DFT results

ωB97M-V//r2SCAN+rVV10 gives atomic F adsorbed on bare bixbyite In2O3(111) (coverage 0.56 per nm²) (remark: not checked against measurements) a binding energy to the surface (negative if bound) of -2.68 eV and an adsorption energy per half F2 molecule consumed, free F2 as reference of -1.87 eV.

ωB97M-V//ωB97X-D3(BJ) predicts that gaseous TiCl (name: titanium monochloride) has a ground-state multiplicity of 4.